Task: estimate the r2SCAN+rVV10 result for a parallel bilayer of CdBr2 with its upper layer shifted 1/6 of the cell's long diagonal from AbC CaB stacking (sites lettered from the bottom, anions in capitals, AbC AbC is at 1/3) (remark: not checked against measurements).
Answer: energy relative to AbC AbC stacking 39.68 meV per unit cell and interlayer spacing between the facing atomic planes 3.581 Å

Q: What does r2SCAN+rVV10 give for SiMe4 adsorbed on bare monoclinic HfO2(001) (coverage 0.95 per nm², intact) (remark: the surface is metastable, as it has a lower form)?
A: The net Bader charge on the adsorbate is 0.04 e and the vacuum level shift on adsorption is -0.63 eV.

Q: What does PBEsol ΔSCF on r2SCAN+rVV10 geometries give for a C atom (bonded to H and 2 C; one of 2 alike) of intact adsorbed (1,3-cyclohexadiene)(methylcyclopentadienyl)iridium on (111) surface of iridium with 25% of its fcc hollows occupied by oxygen in a 2×2 superstructure (coverage 0.98 per nm²) (remark: not checked against measurements; partly dissociated, with a bond stretched by over 18%; a bond of the surface opens)?
A: The core-level C 1s binding-energy shift (relative to C bonded to H, 2 C and Ir in gaseous Ir(MeCp)(chd), C-C 1.42 to 1.43 Å, C-Ir 2.27 Å, after adding the adsorbate-free surface's work function) is -1.16 eV.

Task: estimate the DD-PBE0 on HSE06 geometries result for a defect pair of boron replacing aluminum and a nitrogen interstitial in 2H-AlN (charge 0, spin 1/2, about Cs symmetry, nucleus: Al with 4 N at 1.86 to 1.88 Å, 2.93 Å from the atom with the most spin).
Answer: quadrupole coupling eQVzz/h of ²⁷Al 5.56 MHz and net spin on the atom (in its Voronoi cell) 0.003 electrons

Q: What does DFT (r2SCAN) give for an In atom (neighbours O at 2.05, 2.06, 2.08, 2.22 and 2.23 Å; nearest metal In at 3.29 Å; 2.56 Å from the defect) at interstitial H (charge +1; as a hydroxyl; nearest metals Ga at 2.4 Å, In at 2.6 Å, In at 2.6 Å, In at 2.7 Å and In at 2.9 Å) in amorphous indium gallium oxide with an atomic In:Ga ratio of 1:1 (remark: not checked against measurements; a learned potential made the glass; without the cell's charged background, about 0.2 eV higher per unit of positive charge; with the core hole its sign may differ)?
A: The initial-state In 1s binding-energy shift (relative to its element's mean in the defect-free film) is 0.13 eV and the initial-state In 1s binding-energy shift (relative to the same atom without the defect) is 0.43 eV.

Q: What does r2SCAN with half a core hole give for an O atom (neighbours Ga at 1.87 Å (which has 3 O), Ga at 1.88 Å (5 O), Ga at 1.98 Å (5 O); 3.06 Å from the defect) at an O vacancy (charge 0; the missing O was bonded to 3 Ga; nearest metals Ga at 1.4 Å, Ga at 1.6 Å, Ga at 2.0 Å, Zn at 3.4 Å and Ga at 3.5 Å) in amorphous gallium zinc oxide with an atomic Ga:Zn ratio of 2:1 (1 eV broadening, energy scale calibrated to ZnO's measured peak) (remark: not checked against measurements; a learned potential made the glass)?
A: The peak cross-section of the O K-edge absorption (1st of 4 peaks) is 0.78 Mb, the peak cross-section of the O K-edge absorption (2nd of 4 peaks) is 1.02 Mb, the peak cross-section of the O K-edge absorption (3rd of 4 peaks) is 1.04 Mb and the peak cross-section of the O K-edge absorption (4th of 4 peaks) is 0.47 Mb.

Task: estimate the rev-vdW-DF2 result for an ordered monolayer of the alcohol C12H26O (R-OH → RO* + H*, R = dodecyl, H* on a surface anion) on bare β-Ga2O3(010) (2.91 molecules per nm², 2 per cell) (remark: this kind of calculation missed its lab check; such changes were mostly too negative).
Answer: change in work function on coating (the step in the vacuum level, with no band bending) -1.36 eV

Task: estimate the DFT (r2SCAN) result for a defect pair of a substitutional boron atom and a substitutional magnesium atom in cubic diamond (C) (charge -1, C3v symmetry, local vibrational mode: the only one, 2-fold degenerate).
Answer: isotope shift of the harmonic wavenumber (¹⁰B in place of ¹¹B at the defect's B) 24.1 cm-1